Computed values

We ran r2SCAN+rVV10 on CsLaCdTe3 (Cmcm) (remark: without LO-TO splitting) and found that its highest zone-center phonon is 161 cm⁻¹.
We ran DFT-r2SCAN on triclinic zinc phosphide ZnP (P-1, No. 2) (calculated at 300 K) and found that its cubic forces at classical thermal displacements percent of harmonic is 21, its four phonon percent of heat carrying phonons scattering is 23 and its tunnelling percent of conductivity is 1.
When MoP2 (Cmc21) is calculated with DFT-r2SCAN, the nearest neighbours (P–P) is 2.16 Å and the nearest neighbours (Mo–P) is 2.48 Å.
Experiment gives AgInS2 (chalcopyrite, I-42d) a bulk modulus of 54.1 GPa. We ran DFT-r2SCAN on AgInS2 (R-3m) and found that its highest mode slope is 4.5 cm-1/GPa, its highest mode Gruneisen parameter is 1.21, its least Gruneisen parameter of modes from 50 cm-1 is 1.21 and its bulk modulus is 76 GPa.